crystal; space group; functional; result
La₂VZnN; P4/mmm, No. 123; r2SCAN+SOC; "magnetocrystalline anisotropy constant 0.33 MJ/m³; E_MCA 0.22 meV per magnetic atom"
LaHf₂Fe₉; R-3m, No. 166; r2SCAN+SOC; "magnetocrystalline anisotropy constant 1.90 MJ/m³; E_MCA 0.24 meV per magnetic atom; anisotropy field 3.9 T; κ (magnetic hardness) 1.27; upper bound on (BH)_max 296 kJ/m³"
Mg₄NiRh₅; P4/mmm, No. 123; r2SCAN+SOC; "magnetocrystalline anisotropy constant 0.44 MJ/m³; E_MCA 0.13 meV per magnetic atom"
Ni₂H; P-3m1, No. 164; r2SCAN+SOC; "magnetocrystalline anisotropy constant -0.45 MJ/m³; E_MCA -0.033 meV per magnetic atom"
Cs₂Li₂CoO₄; P-1, No. 2; r2SCAN+SOC; "magnetocrystalline anisotropy constant 0.095 MJ/m³; E_MCA 0.088 meV per magnetic atom"
Tl₂TcCl₆; Fm-3m, No. 225; r2SCAN+SOC; "magnetocrystalline anisotropy constant 0.015 MJ/m³; E_MCA 0.021 meV per magnetic atom"
CrCoP₂; P2₁/m, No. 11; r2SCAN+SOC; "magnetocrystalline anisotropy constant 0.064 MJ/m³; E_MCA 0.021 meV per magnetic atom"
Mn₄AlSnC₂; P-6m2, No. 187; r2SCAN+SOC; "magnetocrystalline anisotropy constant -0.13 MJ/m³; E_MCA -0.021 meV per magnetic atom"
MnNi₇Bi₂As₂; I4/mmm, No. 139; r2SCAN+SOC; "magnetocrystalline anisotropy constant -0.30 MJ/m³; E_MCA -0.35 meV per magnetic atom"
ScCo₈; I4/mmm, No. 139; r2SCAN+SOC; "magnetocrystalline anisotropy constant -0.24 MJ/m³; E_MCA -0.019 meV per magnetic atom"
MoFeAl; I4mm, No. 107; r2SCAN+SOC; "magnetocrystalline anisotropy constant 0.24 MJ/m³; E_MCA 0.060 meV per magnetic atom"
V₄Cr₃Ni; Pmmm, No. 47; r2SCAN+SOC; "magnetocrystalline anisotropy constant 0.11 MJ/m³; E_MCA 0.010 meV per magnetic atom"